{"formula": "4H-SiC", "case": "Mn-for-C substitution, 4H structure, Mn relaxed from the quasi-cubic C site to an interstitial-like position next to the vacancy, defect charge +2, 3 unpaired spins, no electron-phonon scattering, defect density 1e20 cm^-3, orientationally averaged", "xc": "r²SCAN + T-matrix and Boltzmann transport", "remark": "this method missed its lab check on dopants that give free carriers; the defect's scattering is probably a little low; leaves out scattering by the defect's spin or reorientation", "reduction of the lattice thermal conductivity at 300 K [%]": 66, "added thermal resistivity at 300 K [m K/kW]": 4.6}